Simulation summary

Task: estimate the PBE result for Ir2Al9 in No. 14.
Answer: heat of formation -0.52 eV per atom

Q: What does PBE give for magnesium metatitanate (MgTiO3) in No. 12?
A: The heat of formation is -2.93 eV per atom.
In experiments on MgTiO3 (geikielite, rhombohedral, R-3), the formation enthalpy is -1573 kJ/mol, or -3.2601 eV/atom (298 K).

Task: estimate the SevenNet-0 (machine-learned potential) result for Pb3Cd3SeS2Te3 in Cm.
Answer: heat of formation -0.44 eV per atom

Q: What does PBEsol give for LaPtNiSi2 in No. 107?
A: The heat of formation is -0.91 eV per atom.